DFT results

BaZnAsF in P4/nmm, electrons; HSE06+SOC; thermopower S with 1e+18 carriers/cm³ at 900 K: -479 μV/K; thermopower S with 1e+19 carriers/cm³ at 900 K: -308 μV/K; thermopower S with 1e+20 carriers/cm³ at 900 K: -122 μV/K
MgCd2ZnTe4 in I-4, tetragonal, electron transport; r²SCAN+SOC; thermopower S with 1e+18 carriers/cm³ at 900 K: -387 μV/K; thermopower S with 1e+19 carriers/cm³ at 900 K: -202 μV/K; thermopower S with 1e+20 carriers/cm³ at 900 K: -95 μV/K
BaZnAs2O7 in P2_1/c, monoclinic, positive charge carriers (holes); HSE06+SOC (remark: The holes are so heavy that they may hop rather than move in bands, which the calculation assumes); thermopower S with 1e+18 carriers/cm³ at 900 K: 842 μV/K; thermopower S with 1e+19 carriers/cm³ at 900 K: 644 μV/K; thermopower S with 1e+20 carriers/cm³ at 900 K: 446 μV/K; thermopower S with 1e+21 carriers/cm³ at 900 K: 247 μV/K
Ge8Te7Se in R3m, holes; r²SCAN+SOC (remark: The undoped crystal's own electrons and holes change the coefficient by 10 μV/K or more up to 10¹⁸ per cm³ at 600 K and up to 10¹⁹ at 900 K, and the second set's often at heavier doping and lower temperature too. Those values hang on the gap, and on giving electrons and holes the same relaxation time. r2SCAN usually makes a gap too narrow. HSE06 gives these bands a gap of 0.52 eV); thermopower S with 1e+18 carriers/cm³ at 900 K: 125 μV/K; thermopower S with 1e+19 carriers/cm³ at 900 K: 273 μV/K; thermopower S with 1e+20 carriers/cm³ at 900 K: 247 μV/K; thermopower S with 1e+21 carriers/cm³ at 900 K: 82 μV/K
Ag9BS6 in P1, triclinic, electron transport; HSE06+SOC; thermopower S with 1e+18 carriers/cm³ at 900 K: -428 μV/K; thermopower S with 1e+19 carriers/cm³ at 900 K: -238 μV/K; thermopower S with 1e+20 carriers/cm³ at 900 K: -88 μV/K
YIr4B4 in P4_2/n, tetragonal, electron transport; HSE06+SOC; thermopower S with 1e+18 carriers/cm³ at 900 K: 14 μV/K; thermopower S with 1e+19 carriers/cm³ at 900 K: 14 μV/K; thermopower S with 1e+20 carriers/cm³ at 900 K: 14 μV/K; thermopower S with 1e+21 carriers/cm³ at 900 K: 13 μV/K
SrSc2O4 in Cmcm, orthorhombic, electron transport; r²SCAN+SOC; thermopower S with 1e+18 carriers/cm³ at 900 K: -619 μV/K; thermopower S with 1e+19 carriers/cm³ at 900 K: -422 μV/K; thermopower S with 1e+20 carriers/cm³ at 900 K: -230 μV/K; thermopower S with 1e+21 carriers/cm³ at 900 K: -82 μV/K
ScSb3S6 in P21/m, electrons; r²SCAN+SOC (remark: The undoped crystal's own electrons and holes change the coefficient by 10 μV/K or more up to 10¹⁸ per cm³ at 900 K, and the second set's often at heavier doping and lower temperature too. Those values hang on the gap, and on giving electrons and holes the same relaxation time. r2SCAN usually makes a gap too narrow. HSE06 gives these bands a gap of 1.38 eV); thermopower S with 1e+18 carriers/cm³ at 900 K: -498 μV/K; thermopower S with 1e+19 carriers/cm³ at 900 K: -420 μV/K; thermopower S with 1e+20 carriers/cm³ at 900 K: -227 μV/K; thermopower S with 1e+21 carriers/cm³ at 900 K: -73 μV/K
Ag6Mo2O7ClF3 in P3m1, holes; r²SCAN+SOC; thermopower S with 1e+18 carriers/cm³ at 900 K: 766 μV/K; thermopower S with 1e+19 carriers/cm³ at 900 K: 567 μV/K; thermopower S with 1e+20 carriers/cm³ at 900 K: 369 μV/K; thermopower S with 1e+21 carriers/cm³ at 900 K: 173 μV/K
tetragonal AgGaS2, electron transport; HSE06+SOC; thermopower S with 1e+18 carriers/cm³ at 900 K: -430 μV/K; thermopower S with 1e+19 carriers/cm³ at 900 K: -238 μV/K; thermopower S with 1e+20 carriers/cm³ at 900 K: -88 μV/K
Sr2CuInO3S in P4/nmm, holes; r²SCAN+SOC (remark: The undoped crystal's own electrons and holes change the coefficient by 10 μV/K or more up to 10¹⁸ per cm³ at 900 K, and the second set's often at heavier doping and lower temperature too. Those values hang on the gap, and on giving electrons and holes the same relaxation time. r2SCAN usually makes a gap too narrow. HSE06 gives these bands a gap of 2.00 eV); thermopower S with 1e+18 carriers/cm³ at 900 K: 684 μV/K; thermopower S with 1e+19 carriers/cm³ at 900 K: 511 μV/K; thermopower S with 1e+20 carriers/cm³ at 900 K: 314 μV/K; thermopower S with 1e+21 carriers/cm³ at 900 K: 122 μV/K
cubic RbPbCl3, electron transport; r²SCAN+SOC; thermopower S with 1e+18 carriers/cm³ at 900 K: -440 μV/K; thermopower S with 1e+19 carriers/cm³ at 900 K: -250 μV/K; thermopower S with 1e+20 carriers/cm³ at 900 K: -106 μV/K
β-GaAlO3, electron transport; r²SCAN+SOC; thermopower S with 1e+18 carriers/cm³ at 900 K: -503 μV/K; thermopower S with 1e+19 carriers/cm³ at 900 K: -307 μV/K; thermopower S with 1e+20 carriers/cm³ at 900 K: -132 μV/K
Zn4V2O9 in P2_1, monoclinic, positive charge carriers (holes); r²SCAN+SOC; thermopower S with 1e+18 carriers/cm³ at 900 K: 762 μV/K; thermopower S with 1e+19 carriers/cm³ at 900 K: 564 μV/K; thermopower S with 1e+20 carriers/cm³ at 900 K: 365 μV/K; thermopower S with 1e+21 carriers/cm³ at 900 K: 162 μV/K
rutile TiO2 in P4_2/mnm, tetragonal, electron transport; HSE06+SOC; thermopower S with 1e+18 carriers/cm³ at 900 K: -857 μV/K; thermopower S with 1e+19 carriers/cm³ at 900 K: -659 μV/K; thermopower S with 1e+20 carriers/cm³ at 900 K: -461 μV/K; thermopower S with 1e+21 carriers/cm³ at 900 K: -265 μV/K
AgInS2 in R-3m, rhombohedral, electron transport; HSE06+SOC; thermopower S with 1e+18 carriers/cm³ at 900 K: -313 μV/K; thermopower S with 1e+19 carriers/cm³ at 900 K: -380 μV/K; thermopower S with 1e+20 carriers/cm³ at 900 K: -196 μV/K